First-principles data

At the TPSS level, Na2Mg5Sn3 intermetallic (I4/mmm, No. 139) (under biaxial strain of +2.25% in the (001) plane) shows a N(E) within ~0.2 eV of EF of 0.301 states/eV per atom.
At the vdW-DF-cx level, a sheet of SnCdS2 (on the lattice of SnCdSe2) shows a hole conductivity effective mass (directional harmonic mean) of 0.649 m_0.
According to r²SCAN, CoMnNiO4 (cobalt manganese nickel oxide) (Imma, No. 74) has a net spin moment of 0.3 μB per atom.
At the r²SCAN level, GaAlN2 (gallium aluminum nitride) (Pm, No. 6) shows a cell volume per atom of 11 Å³/atom.
At the GGA-PBE level, Ni3SnPbS2 (nickel tin lead sulfide) (R-3m, No. 166) (under biaxial strain of +3% in the (0001) plane) shows a cell volume per atom of 18 Å³/atom.
At the GGA-PBEsol level, Co3Fe intermetallic (P-3m1, No. 164) (in the unit cell of Co3Al) shows a net spin moment of 1.9 μB per atom.
According to HSE06@PBE, Mo3 S4 Te4 W1 (Pm, No. 6) has a calculated band gap Eg of 1.0 eV.
At the SevenNet-0+D3(BJ) (machine-learned potential) level, Sc2InGaO6 (Cm) (+1.2% biaxial strain in the (001) plane) shows a cell volume per atom of 12 Å³/atom.
According to GGA-PBEsol, zinc blende GaBi (remark: doubtful) has a N(E) within ~0.2 eV of EF of 0.113 states/eV per atom.
According to GGA-PBE, Ge1 O4 Sn1 (P-3m1, No. 164) (under 2 GPa pressure) has a cell volume per atom of 24 Å³/atom.
According to EAM (force field), Mo5Ag2 intermetallic (Fmmm, No. 69) has a wavenumber of the lowest-lying optical phonon at the Brillouin zone centre (negative if imaginary) of 36.64 cm⁻¹.
At the GGA-PBE level, Mg6ZnO7 (magnesium zinc oxide) (R-3m, No. 166) shows a cell volume per atom of 10 Å³/atom.